DFT results

tetragonal TiFe3Al2 (P4/mmm, tetragonal) (under biaxial strain of -2.4% in the (001) plane) was studied in AM05, where its magnetic moment per atom equals 0.21 μ_B/atom.